Calculated properties

β-Si3N4(0001) with 6.0 OH and 6.0 NH per nm², carrying the product of O-H* + Ru(EtCp)(dmpd) → O-Ru(EtCp)* + Hdmpd, reaction Ru(EtCp)* + H2 → RuH* + EtCpH, 1.50 nm² supercell, gas pressure 10 Pa by transition-state theory on HSE06-D3(BJ)//r2SCAN+rVV10 (remark: not checked against measurements; a lower path may exist; includes a rearrangement of the surface; the reference surface relaxed to a lower form; the slab has a lower form; with estimated vibrations) -> log10 of the rate constant of the reaction from the adsorbed state in s⁻¹ (250 °C) -2.5
Mo(110) (clean surface), reaction InCp → In* + C5H5* (InCp = (cyclopentadienyl)indium) at a full inhibitor layer of butanethiol (bound by BuSH → C4H9S* + ½ H2; 5.9 per nm²), 1.54 nm² supercell, gas pressure 10 Pa by transition-state theory on optB88-vdW//r2SCAN+rVV10 (remark: not checked against measurements; a higher saddle may lie on the way; from a constrained structure, not a true saddle; other bonds change too; the inhibitors move aside, over an unknown barrier; the top may be a constrained point on the way into the layer; with estimated vibrations) -> log10 of the rate constant of the reaction from the adsorbed state in s⁻¹ (250 °C) -13.7
amorphous HfO2 with 6.7 OH per nm², reaction [C3H3N2]H* + HfCl4 → [C3H3N2]HfCl3* + HCl at a full inhibitor layer of imidazole (bound by imidazole + OH* → C3H3N2* + H2O; 3.3 per nm²), 1.19 nm² cell, gas at 10 Pa by transition-state theory on ωB97M-V//r2SCAN+rVV10 (remark: not checked against measurements; an unconfirmed saddle; one patch of a glass that a learned potential made; with estimated vibrations) -> log10 of the rate constant of the reaction from the adsorbed state in s⁻¹ (250 °C) -9.2
bare C54-TiSi2(001), reaction Hf(NMe2)4 → C8H23HfN4* + H* (by C-H scission; Hf(NMe2)4 = tetrakis(dimethylamido)hafnium) at a full inhibitor layer of butylphosphonic acid (bound by BuPO3H2 → PC4H10O3* + H*; 3.8 per nm²), 1.57 nm² cell, gas at 10 Pa by transition-state theory on r2SCAN+rVV10 (remark: not checked against measurements; an unconfirmed saddle; the slab has a lower form; with estimated vibrations) -> log10 of the rate constant of the reaction from the adsorbed state in s⁻¹ (250 °C) -4.5
W(110) (clean surface), reaction MoO2Cl2 → MoOCl2* + O* at a full inhibitor layer of butanethiol (bound by BuSH → C4H9S* + ½ H2; 6.1 per nm²), 1.48 nm² supercell, gas pressure 10 Pa by transition-state theory on optB88-vdW//r2SCAN+rVV10 (remark: not checked against measurements; from a constrained structure, not a true saddle; the adsorbed precursor is ionized, so this holds only at about one per cell; the inhibitors move aside, over an unknown barrier; the top may be a constrained point on the way into the layer; with estimated vibrations) -> log10 of the rate constant of the reaction from the adsorbed state in s⁻¹ (400 °C) -9.9
a-MoO3 with 4.1 OH/nm² (Mo native oxide model), reaction O-[C4H12NSi]* + Ru(EtCp)2 → O-Ru(EtCp)* + [C4H12NSi]EtCp (Ru(EtCp)2 = bis(ethylcyclopentadienyl)ruthenium) at a full inhibitor layer of bis(dimethylamino)dimethylsilane (bound by SiMe2(NMe2)2 + H* → SiC4H12N* + C2H7N; 2.0 per nm²), less one molecule per cell,, 1.46 nm² supercell, gas pressure 10 Pa by transition-state theory on HSE06-D3(BJ)//r2SCAN+rVV10 (remark: not checked against measurements; from a constrained structure, not a true saddle; its electronic state is in doubt; one patch of a glass that a learned potential made; the adsorbed precursor is ionized, so this holds only at about one per cell; with estimated vibrations) -> log10 of the rate constant of the reaction from the adsorbed state in s⁻¹ (250 °C) -22.6
Ru(0001) (clean surface), reaction Ru(tmm)(CO)3 → Ru(tmm)(CO)2* + CO* (Ru(tmm)(CO)3 = tricarbonyl(trimethylenemethane)ruthenium) at a full inhibitor layer of benzoic acid (bound by PhCOOH → C7H5O2* + ½ H2; 1.9 per nm²), 1.57 nm² supercell, gas pressure 10 Pa by transition-state theory on rev-vdW-DF2//r2SCAN+rVV10 (remark: not checked against measurements; from a constrained structure, not a true saddle; the inhibitors move aside, over an unknown barrier; the top is only an upper limit; the top may be a constrained point on the way into the layer; with estimated vibrations) -> log10 of the rate constant of the reaction from the adsorbed state in s⁻¹ (250 °C) -5.1, log10 of the reverse rate constant in s⁻¹ (250 °C) -6.3, log10 of the reaction probability per collision (250 °C) -18.6
amorphous Al2O3 with 7.2×10¹⁴ OH/cm², reaction O-H* + MoCl5 → O-MoCl4* + HCl at a full inhibitor layer of pinacolborane (bound by HBpin + H* → BC6H12O2* + H2; 2.7 per nm²), less one molecule per cell,, 1.11 nm² supercell, gas pressure 10 Pa by transition-state theory on rev-vdW-DF2//r2SCAN+rVV10 (remark: not checked against measurements; one patch of a glass that a learned potential made; the slab has a lower form; with estimated vibrations) -> log10 of the rate constant of the reaction from the adsorbed state in s⁻¹ (400 °C) 4.9
bare TiN(100), reaction Ru(EtCp)(NC4H4) → Ru(NC4H4)* + EtCp* (Ru(EtCp)(NC4H4) = (ethylcyclopentadienyl)(pyrrolyl)ruthenium), 1.16 nm² cell, gas at 10 Pa by transition-state theory on rev-vdW-DF2//r2SCAN+rVV10 (remark: this method missed its lab check on sticking probabilities; a lower, reacted state exists; crowded by its periodic images; with estimated vibrations) -> log10 of the rate constant of the reaction from the adsorbed state in s⁻¹ (250 °C) -1.7
methylated amorphous SiO2 (a model of SiOCH), with 2.8 Si-CH3 and 1.4 OH per nm², reaction O-H* + Si(OH)(OtBu)3 → O-Si(OH)(OtBu)2* + tBuOH (Si(OH)(OtBu)3 = tris(tert-butoxy)(hydroxy)silane) at a full inhibitor layer of (dimethylamino)trimethylsilane (bound by SiMe3(NMe2) + H* → SiC3H9* + C2H7N; 0.7 per nm²), 1.45 nm² cell, gas at 10 Pa by transition-state theory on HSE06-D3(BJ)//r2SCAN+rVV10 (remark: not checked against measurements; one patch of a glass that a learned potential made; the slab may have a lower form; with estimated vibrations) -> log10 of the rate constant of the reaction from the adsorbed state in s⁻¹ (250 °C) -8.0
Co(0001) (clean surface), reaction CoCp2 → Co(C5H5)* + C5H5* (CoCp2 = bis(cyclopentadienyl)cobalt) at a full inhibitor layer of butanethiol (bound by BuSH → C4H9S* + ½ H2; 6.1 per nm²), 1.47 nm² supercell, gas pressure 10 Pa by transition-state theory on optB88-vdW//r2SCAN+rVV10 (remark: not checked against measurements; a surface atom is drawn up, over an unknown barrier; from a constrained structure, not a true saddle; its electronic state is in doubt; with estimated vibrations) -> log10 of the rate constant of the reaction from the adsorbed state in s⁻¹ (250 °C) -32.6
native copper oxide modeled as Cu2O(100) with 5.6 bridging OH nm⁻², reaction Si(nPr)(OMe)3 → Si(nPr)(OMe)2* + OMe* (with one of the surface's OH pulled off it and onto the Si in the product's settled form, so that the unit has no bond to the surface; Si(nPr)(OMe)3 = trimethoxy(propyl)silane), 1.43 nm² supercell, gas pressure 10 Pa by transition-state theory on optB88-vdW//r2SCAN+rVV10 (remark: r2SCAN+rVV10 missed its lab check on sticking probabilities; a lower path may exist; with estimated vibrations) -> log10 of the rate constant of the reaction from the adsorbed state in s⁻¹ (250 °C) -0.7
Cu(111) (clean surface), reaction [C6H5N]H* + Ru(EtCp)(NC4H4) → [C6H5N]Ru(NC4H4)* + EtCpH (Ru(EtCp)(NC4H4) = (ethylcyclopentadienyl)(pyrrolyl)ruthenium) at a full inhibitor layer of aniline (bound by aniline → C6H6N* + ½ H2; 5.4 per nm²), less one molecule per cell,, 1.48 nm² supercell, gas pressure 10 Pa by transition-state theory on rev-vdW-DF2//r2SCAN+rVV10 (remark: not checked against measurements; a lower path may exist; from a constrained structure, not a true saddle; with estimated vibrations) -> log10 of the rate constant of the reaction from the adsorbed state in s⁻¹ (250 °C) -44.2
Si(110), with one H on each top Si atom, reaction Si-H* + Hf(NEtMe)4 → Si-NEtMe* + HfH(NEtMe)3 (Hf(NEtMe)4 = tetrakis(ethylmethylamido)hafnium), 1.25 nm² cell, gas at 10 Pa by transition-state theory on rev-vdW-DF2//r2SCAN+rVV10 (remark: this method missed its lab check on sticking probabilities; crowded by its periodic images; from a constrained structure, not a true saddle; with estimated vibrations) -> log10 of the rate constant of the reaction from the adsorbed state in s⁻¹ (250 °C) -1.8
hydroxylated wurtzite ZnO(0001), with 5.6 bridging OH per nm², reaction O-[C3H9Si]* + Hf(NMe2)4 → O-Hf(NMe2)3* + [C3H9Si]NMe2 (Hf(NMe2)4 = tetrakis(dimethylamido)hafnium) at a full inhibitor layer of (dimethylamino)trimethylsilane (bound by SiMe3(NMe2) + H* → SiC3H9* + C2H7N; 2.8 per nm²), 1.44 nm² cell, gas at 10 Pa by transition-state theory on HSE06-D3(BJ)//r2SCAN+rVV10 (remark: not checked against measurements; a higher saddle may lie on the way; from a constrained structure, not a true saddle; the polar slab has an unscreened field; with estimated vibrations) -> log10 of the rate constant of the reaction from the adsorbed state in s⁻¹ (250 °C) -22.0
bare Pt(111), reaction [C5H4N]* + MoCl5 → Cl* + [C5H4N]MoCl4* at a full inhibitor layer of pyridine (bound by pyridine → C5H4N* + ½ H2; 4.2 per nm²), 1.67 nm² cell, gas at 10 Pa by transition-state theory on optB88-vdW//r2SCAN+rVV10 (remark: not checked against measurements; each molecule is taken to wait as the bound ion; from a constrained structure, not a true saddle; the adsorbed precursor is ionized, so this holds only at about one per cell; with estimated vibrations) -> log10 of the rate constant of the reaction from the adsorbed state in s⁻¹ (400 °C) -1.3
Si0.5Ge0.5(100), with OH on each dimer's Si and H on its Ge, on alternate sides of the row, reaction Ru(tmm)(CO)3 → Ru(tmm)(CO)2* + CO (Ru(tmm)(CO)3 = tricarbonyl(trimethylenemethane)ruthenium), 1.22 nm² cell, gas at 10 Pa by transition-state theory on ωB97M-V//r2SCAN+rVV10 (remark: r2SCAN+rVV10 missed its lab check on sticking probabilities; one random arrangement of the alloy; with estimated vibrations) -> log10 of the rate constant of the reaction from the adsorbed state in s⁻¹ (250 °C) -2.8
amorphous TiO2 with 4.1×10¹⁴ OH/cm², reaction O-[C5H13O2Si]* + HfCl4 → O-HfCl3* + [C5H13O2Si]Cl* at a full inhibitor layer of trimethoxy(propyl)silane (bound by Si(nPr)(OMe)3 + H* → SiC5H13O2* + CH4O; 2.0 per nm²), 1.46 nm² supercell, gas pressure 10 Pa by transition-state theory on ωB97M-V//r2SCAN+rVV10 (remark: not checked against measurements; from a constrained structure, not a true saddle; one patch of a glass that a learned potential made; the top may be a constrained point on the way into the layer; with estimated vibrations) -> log10 of the rate constant of the reaction from the adsorbed state in s⁻¹ (250 °C) 1.6
amorphous Si2N2O with 1.7 NH2, 3.4 OH and 3.4 NH per nm², reaction N-H* + Hf(MeCp)2Me(OMe) → N-Hf(MeCp)2Me* + MeOH (Hf(MeCp)2Me(OMe) = methoxo(methyl)bis(methylcyclopentadienyl)hafnium), 1.18 nm² cell, gas at 10 Pa by transition-state theory on optB88-vdW//r2SCAN+rVV10 (remark: r2SCAN+rVV10 missed its lab check on sticking probabilities; its edge-sharing tetrahedra may be unusually reactive; one patch of a glass that a learned potential made; the slab has a lower form; with estimated vibrations) -> log10 of the rate constant of the reaction from the adsorbed state in s⁻¹ (250 °C) -1.4
clean (100) surface of TiC, reaction Ru(tmm)(CO)3 → Ru(tmm)(CO)2* + CO* (Ru(tmm)(CO)3 = tricarbonyl(trimethylenemethane)ruthenium) at a full inhibitor layer of butanethiol (bound by BuSH → C4H9S* + H*; 2.5 per nm²), less one molecule per cell,, 1.21 nm² supercell, gas pressure 10 Pa by transition-state theory on optB88-vdW//r2SCAN+rVV10 (remark: not checked against measurements; with estimated vibrations) -> log10 of the rate constant of the reaction from the adsorbed state in s⁻¹ (250 °C) 3.4
wurtzite CoO(0001) with 5.7 bridging OH per nm² (a model of native cobalt oxide), reaction Ru(PhEt)(Et-chd) → C16H21Ru* + H* (by C-H scission, and then H2O leaves to the gas, taking the surface's OH with it; Ru(PhEt)(Et-chd) = (1-ethyl-1,4-cyclohexadiene)(ethylbenzene)ruthenium), 1.40 nm² supercell, gas pressure 10 Pa by transition-state theory on optB88-vdW//r2SCAN+rVV10 (remark: r2SCAN+rVV10 missed its lab check on sticking probabilities; a lower path may exist; crowded by its periodic images; this method nearly closes the oxide's gap; with estimated vibrations) -> log10 of the rate constant of the reaction from the adsorbed state in s⁻¹ (250 °C) 0.8